First-principles data

TlTaF6 (Fm-3m) by r²SCAN0 -> calculated least direct gap 7.56 eV, density 3.94 g/cm³, energy above competing phases 21 meV/atom
IrSiP3H4 (Cm) by r²SCAN -> calculated least direct gap 0.90 eV